Computed values

When the (0001) surface of Ir2Pt (space group P-3m1) (13.4 Å film) is calculated with DFT-PBEsol, the surface energy is 2.95 J/m2.
When monoclinic K2PbSeTe (010) (space group P21/m) (9.0 Å thick layer) is calculated with DFT-PBEsol, the surface energy is 0.16 J/m2.
We ran DFT-PBEsol on tetragonal Co3Zn (110) (space group P4/mmm) (8.9 Å thick layer) and found that its surface energy is 2.41 J/m2.
We ran DFT-PBEsol on the (101) surface of Sc4HfPd5 (space group P4/mmm) (12.8 Å film) and found that its surface energy is 1.85 J/m2.
When rhombohedral AsB4P2Sb (11-20) (space group R3m) (6.7 Å thick layer) is calculated with DFT-r2SCAN, the surface energy is 1.36 J/m2.
When orthorhombic AgAu4Pt (110) (space group Cmc21) (8.4 Å thick layer) is calculated with r2SCAN+SOC (remark: doubtful: it includes the strain energy of another functional's geometry), the surface energy is 1.16 J/m2.
When the (10-10) surface of Sc2RuAl3 (space group P63/mmc) (9.1 Å film) is calculated with r2SCAN+SOC (remark: doubtful: it includes the strain energy of another functional's geometry), the surface energy is 1.50 J/m2.
We ran DFT-r2SCAN on the (100) surface of MgHg4SeTe4 (space group Imm2) (4.6 Å film) and found that its surface energy is 0.16 J/m2.